Q: What does r2SCAN give for NiPd2Cd4 (I4/mmm) (remark: doubtful: the cell and its end members may not have kept one structure)?
A: The ΔH_mix relative to Pd3Cd4 (Immm) and Ni3Cd4 (Immm) is 8.619 meV atom⁻¹.